DFT results

[BEEF-vdW] rhodium zinc germanide Rh2ZnGe in P4/mmm, (1 1 0) slab, film thickness 6.4 Å (remark: doubtful: it includes the strain energy of another functional's geometry): γ_surf = 1.11 J/m2
[HSE06] SiO2 in C2/m, oxygen-site nitrogen (N_O) (site 2 of 8), 1 in every 24 substituted: theoretical largest eigenvalue gap in the neighborhood of the Fermi level = 3.329 eV, theoretical gap between the highest occupied and lowest unoccupied levels = 2.828 eV, total spin magnetic moment of the cell = 1 μ_B, maximum spin magnetic moment on a single atom = 0.612 μ_B [experiment: undoped SiO2 (phase not stated): band gap = 9.0 eV (300 K)]
[HISS] Pt2Ni2Cu5Al intermetallic in C2: theoretical band gap = 0.00 eV
[SCAN+rVV10] scandium aluminum nitride ScAlN2 in P4/nmm, (1 0 1) slab, film thickness 11.5 Å: EA = 2.81 eV
[mBEEF] strontium iridium gallium germanide SrIr4Ga2Ge4, (001)-oriented film, thickness: approx. 9 Å, indexing: ordered cell: E_vac − EF = 5.08 eV
[r2SCAN+D3(BJ)] CdAt2 in R-3m: theoretical band gap = 1.85 eV
[GGA-PBEsol] SnInO4 in I-4m2, Ge substituting for Sn, 1 in 5: electronic density of states near the Fermi level (within about 0.4 eV) = 0.965 states/eV per atom
[HSEsol] BaAs3 in P21/c, (010) surface, 15.7 Å film: E_vac − EF = 4.06 eV